Compound  Space group  System  Functional  Density of states within about 0.4 eV of the Fermi energy [states/eV per atom]
NiAs-type AlAs  P6₃/mmc, no. 194  substitutional B on the Al site, 1 in 18  r2SCAN  0.197
Cu₄Ag₄PO₅  C2, no. 5  far pair  OFR2  0.295
Y₅N  R3̄m, no. 166  substitutional P on the N site, 1 in 4  PBEsol  1.131
ZnAgPd₃  C2/m, no. 12  neutral interstitial C, 30-atom cell  r²SCAN+D3(BJ)  0.351